{"formula": "Ge5SSe3Te", "sg": "R3m", "xc": "LDA", "remark": "doubtful: the gap is so narrow that the bands may be inverted", "harmonic average of the effective mass of holes over crystal directions [mₑ]": 0.305}
{"formula": "TiAl3-type TaPd3", "case": "Be substituting for Pd (site 2 of 2), 1 out of 27", "xc": "PBEsol", "D(E) averaged from about 0.4 eV below to about 0.4 eV above EF [states/eV per atom]": 0.410}
{"formula": "Ag2SnTe3", "sg": "Cmc21", "case": "(100) surface, 13.5 Å film", "xc": "r2SCAN", "specific surface energy [J m-2]": 0.16}
{"formula": "Hf4Zr2CN5", "sg": "C2/m", "case": "neutral C-on-N antisite (site 3 of 3), 36-atom cell, from the pure elements", "xc": "PBEsol", "ΔEf [eV]": 1.55}
{"formula": "BaSr2Ga2Si2", "sg": "Immm", "case": "(010) surface, 12.1 Å film", "xc": "PET-OMat-S (machine-learned potential)", "specific surface energy [J m-2]": 0.65}
{"formula": "Cd2SnGeAs4", "sg": "I-42m", "xc": "PBEsol", "calculated bandgap [eV]": 0.00}
{"formula": "ScSb5Se3Te6", "sg": "Cm", "case": "2D form, 1 layer thick", "xc": "HSE06+D3", "calculated bandgap [eV]": 1.17}
{"formula": "L21 NbCo2Al", "case": "Cd substituting for Nb, 1 out of 8", "xc": "r2SCAN", "D(E) averaged from about 0.4 eV below to about 0.4 eV above EF [states/eV per atom]": 0.350, "spin polarization near EF [%]": 54.76, "net magnetic moment of the simulation cell (spin only) [Bohr magnetons]": 13, "largest local magnetic moment (spin contribution) [Bohr magnetons]": 1.115}
{"formula": "BaSn5Te6 (010) surface", "sg": "C2/m", "case": "13.6 Å thin film", "xc": "HSE06", "calculated bandgap [eV]": 0.87}
{"formula": "KCd2Zn2As3 (11-20) surface", "sg": "R-3m", "case": "8.4 Å thin film", "xc": "PET-MAD-S 1.6 (machine-learned potential)", "specific surface energy [J m-2]": 0.49}
{"formula": "Pt2B", "sg": "P6_3/mmc", "case": "Ga substituting for Pt, 1 out of 16", "xc": "PBEsol", "D(E) averaged from about 0.4 eV below to about 0.4 eV above EF [states/eV per atom]": 0.416}
{"formula": "kagome metal KV3Sb5", "case": "Ga substituting for Sb (6-fold site), 1 out of 15", "xc": "r2SCAN", "energy of substitution [eV]": -0.15}
{"formula": "BaAu3Si (100) surface", "sg": "I4mm", "case": "7.0 Å thin film", "xc": "HSEsol+SOC", "calculated bandgap [eV]": 0.00}
{"formula": "TiPt2Ga", "sg": "Pmmn", "case": "neutral Ti-on-Pt antisite, 32-atom cell", "xc": "PBEsol", "D(E) averaged from about 0.4 eV below to about 0.4 eV above EF [states/eV per atom]": 0.622}
{"formula": "Ir4CuNi3", "sg": "Fmm2", "xc": "PBEsol", "calculated bandgap [eV]": 0.00}
{"formula": "Mg2TaN3", "sg": "C2/m", "case": "Sn substituting for Ta, 1 out of 6", "xc": "TM", "remark": "doubtful: it includes the strain energy of another functional's geometry", "energy of substitution [eV]": 5.07}
{"formula": "AlGaSeSTe", "sg": "Cc", "xc": "r2SCAN", "remark": "doubtful", "harmonic average of the effective mass of holes over crystal directions [mₑ]": 1.633}
{"formula": "LaRhAl2 (001) surface", "sg": "Cmcm", "case": "10.9 Å thin film", "xc": "r2SCAN", "average nearest-neighbor distance ⟨dNN⟩ [Å]": 2.579, "geometric slab thickness excluding atomic radii [Å]": 9.730, "separation of the closest pair of atoms [Å]": 2.482}
{"formula": "TiCl2", "sg": "Cm", "experiment": "TiCl2 (C6, P-3m1): density 3.13 g/cm³", "xc": "HSE06+D3", "cell length a [Å]": 5.577, "cell parameter along the b axis [Å]": 3.219, "unit cell dimension c [Å]": 6.637, "ρ_calc [g/cm³]": 3.450, "average nearest-neighbor distance ⟨dNN⟩ [Å]": 2.435, "mean Cl–neighbor distance (3 nearest neighbors) [Å]": 2.435}
{"formula": "MgCd2STe2 (11-20) surface", "sg": "P3m1", "case": "6.6 Å thin film", "xc": "HSEsol", "calculated bandgap [eV]": 2.55}
{"formula": "Mg2MnI6", "sg": "P-31m", "case": "sheet, 2 layers", "xc": "SCAN+rVV10", "energy of cleavage [J m-2]": 0.17}
{"formula": "AgSn2As3", "sg": "Cc", "xc": "PET-MAD-S 1.6 (machine-learned potential)", "average volume per atom [Å^3/atom]": 27.9}
{"formula": "γ-TiAl", "sg": "P4/mmm", "case": "Cr substituting for Al, 1 in 16", "xc": "BEEF-vdW", "remark": "doubtful: it includes the strain energy of another functional's geometry", "energy of substitution [eV]": 1.07}
{"formula": "Co3Si (001) surface", "sg": "Cmcm", "case": "10.9 Å thin film", "xc": "HSE06", "remark": "doubtful: the cells may be in different spin or electronic states, so their differences needn't come from the stated change", "WF [eV]": 4.40}